Calculated properties

HSE06 run on osmium titanium silicide Os2TiSi (space group No. 225) finished: calculated E_g^dir = 1.20 eV, calculated band gap including spin-orbit coupling = 0.54 eV
r²SCAN run on KSr3Ge2Ta2O12 (space group Pn-3m) finished: E_form = -2.71 eV per atom
r2SCAN+rVV10 run on La4YAu2Bi (space group P212121) (remark: the magnetic order is undecided) finished: net spin moment = 0.11 Bohr magnetons per atom
r²SCAN run on TlAg31S16 (space group Imm2), (100) surface finished: surface energy γ = 0.32 J m-2
r²SCAN run on In2 Ni3 O12 Si3 (space group No. 62) finished: maximum local magnetic moment = 1.68 μ_B, volume magnetization μ_0M = 0.00 T, lowest energy among non-FM spin configurations, referenced to FM = -3 meV per magnetic atom
r²SCAN run on 2H delafossite YCuO2 finished: incompressibility = 128 GPa
r²SCAN run on yttrium copper scandium sulfide YCu2ScS4 (space group No. 6) finished: E_form = -1.54 eV per atom
r²SCAN run on Hf2W3Os (space group R-3m) finished: cell volume per atom = 17.8 Å³/atom
HSE06 run on zinc beryllium telluride ZnBe4Te5 (space group No. 36) finished: calculated band gap = 2.77 eV
learned potential, on a structure that it relaxed and DFT didn't run on tantalum niobium sulfide TaNbS3 (space group No. 182), (0001) surface plane, slab: large finished: ΔE_H* (MLFF energy and relaxation, not DFT-relaxed) = -0.72 eV, ΔE_N* (MLFF energy and relaxation, not DFT-relaxed) = -1.01 eV, E_ads(H) − E_ads(N) from an MLIP (MLIP-relaxed structure, no DFT relaxation) = 0.29 eV
r²SCAN run on Zr-Co-Ga-Al compound ZrCoGaAl4 (space group No. 123), (1 1 2) surface plane, no spin finished: surface energy γ = 1.51 J m-2
GGA-PBEsol run on Ta3W8N18 (space group Amm2) finished: net spin moment = 0.00 Bohr magnetons per atom
r2SCAN+rVV10 run on cesium thallium lead bromide Cs6TlPb5Br18 (space group No. 2), (0 1 0) surface plane (remark: perhaps lowered by a distortion) finished: surface energy γ = 0.23 J m-2
HSE06 run on As1 Cl1 Zn2 (space group No. 122) finished: calculated E_g^dir = 2.42 eV, calculated band gap including spin-orbit coupling = 2.26 eV
r²SCAN run on Sr-Cu-Au compound SrCuAu (space group No. 194) finished: E_form = -0.49 eV per atom
an estimate of Ce³⁺'s light (r2SCAN+U ΔSCF and a learned potential's force constants, scaled to measurement) run on Ca3Al2Si3O12 garnet finished: predicted energy of the 5d–4f luminescence of Ce³⁺ = 2.47 eV
r2SCAN+rVV10 run on K3Na5Ba4O8 (space group P-3m1) finished: net spin moment = 0.00 Bohr magnetons per atom
r2SCAN+rVV10 run on Sr3MgCdAs2Se2 (space group P63mc) finished: cell volume per atom = 27.6 Å³/atom
r²SCAN run on ordered Sr0.25Ca0.75O (space group No. 65) finished: incompressibility = 110 GPa
r²SCAN run on Cu3 Ga2 La1 O12 Rh2 (space group No. 201) finished: incompressibility = 227 GPa
r²SCAN run on As2 Ga2 K1 Si4 Zr8 (space group No. 65) finished: incompressibility = 89 GPa
r2SCANh run on strontium copper tin oxide Sr7CuSn8O24 (space group No. 99) finished: calculated band gap = 2.82 eV
r2SCAN+D4 run on H2 Hf1 O6 Te1 (space group No. 8) finished: net spin moment = 0.00 Bohr magnetons per atom
r²SCAN run on ZnRe2O8 (space group P-3m1) finished: density ρ = 5.24 g/cm³, E_hull (compound itself excluded from the hull) = -107 meV atom⁻¹, cohesive energy = 5.32 eV per atom [experiment: ZnRe2O8 (phase not stated): density = 5.46 g/cm³]